DFT results

A Cl atom (bonded to Si, and to Al of the surface; one of 2 alike) of intact adsorbed Si2Cl6 on bare α-Al2O3 (0001) substrate (adsorbed at an areal density of 0.73/nm²) was studied in HSE06 ΔSCF on r²SCAN+rVV10 geometries (remark: its lab check passed, but had no case like this; at best metastable, as a reacted form is lower), where its core-level Cl 2p3/2 binding energy (from the vacuum level of the adsorbate-free surface, calibrated to one measured line) equals 206.62 eV. A Cl atom (in Cl3Hf; bonded to Hf; one of 3 alike) of the adsorbed product of the step O-H* + HfCl4 → O-HfCl3* + HCl on amorphous SiO2 with 4.1 OH per nm² (coverage 0.69 per nm²) was studied in PBEsol ΔSCF on r²SCAN+rVV10 geometries (remark: its lab check passed, but had no case like this; one small patch, and a learned potential made the glass; the surface is metastable, as it has a lower form; the product may have lower forms), where its core-level Cl 2p3/2 binding energy (from the vacuum level of the adsorbate-free surface, calibrated to one measured line) equals 204.91 eV. A Cl atom (bonded to Si of the surface; Cl-surface Si 2.12 Å) of reacted GeCl4 (split into Cl3Ge (on Ni and Si) and Cl (on Si)) on pristine NiSi(010) in the Pnma setting with b as the smallest lattice parameter (adsorbed at an areal density of 0.89/nm²) was studied in RPBE ΔSCF on r²SCAN+rVV10 geometries (remark: its lab check passed, but had no case like this; the thin slab distorts; the surface is metastable, as it has a lower form; other products may be lower), where its core-level Cl 2p3/2 binding energy (from the Fermi level, calibrated to one measured line) equals 198.64 eV. Within r²SCAN ΔSCF on r²SCAN+rVV10 geometries, a Cl atom (in ClH2Si; bonded to Si; accepting 3 H bonds from N) of the adsorbed product of the step N-H* + SiH2Cl2 → N-SiH2Cl* + HCl on NH2/H-terminated AlN(10-10) (one NH2 on each top-layer Al, one H on each top-layer N) (adsorbed at an areal density of 1.08/nm²) (remark: its lab check passed, but had no case like this; the product may have lower forms) is found to have a core-level Cl 2p3/2 binding energy (from the vacuum level of the adsorbate-free surface, calibrated to one measured line) of 201.69 eV.